First-principles data

Crystal; Theory; Remark; Metal gate effective work function [eV]
ZrO2 with a Bi metal gate; r2SCAN; "a learned potential made the glass; this method failed a lab check: effective work function on HfO₂"; 4.35